Calculated properties

- H adsorbed on clean Al(110), coverage 6.7 nm⁻², removal of one surface atom as AlH3(g), 0.90 nm² slab cell: r2SCAN+rVV10 (remark: not checked against measurements; a rebuilt layer, which a real surface needn't reach; an upper bound) lowest-energy removal cost among the sites examined, any ligands taken off the surface 1.88 eV
- hydroxylated m-HfO2(-111) with singly coordinated and bridging OH at 2.3 and 2.3 per nm² respectively, after HCl adsorption of 0.8 per nm², removal of one surface atom as H2O(g), 1.31 nm² slab cell: r2SCAN+rVV10 (remark: not checked against measurements; an upper bound) lowest-energy removal cost among the sites examined, any ligands taken off the surface 1.49 eV
- Si(100)-(2×1):H,OH (one OH and one H per dimer, every OH on the same side of the row) after substituting Cl for 0.8 OH per nm², removal of one surface atom as SiCl(g), 1.18 nm² slab cell: RPBE//r2SCAN+rVV10 (remark: not checked against measurements; an upper bound) lowest-energy removal cost among the sites examined, any ligands taken off the surface 5.22 eV
- Cl adsorbed on clean Cu(111), coverage 18.2 nm⁻², removal of one surface atom as CuCl(g), 0.66 nm² slab cell: r2SCAN+rVV10 (remark: not checked against measurements; a rebuilt layer, which a real surface needn't reach; an upper bound; r2SCAN+rVV10's magnetism here may be an artefact) lowest-energy removal cost among the sites examined, any ligands taken off the surface 2.69 eV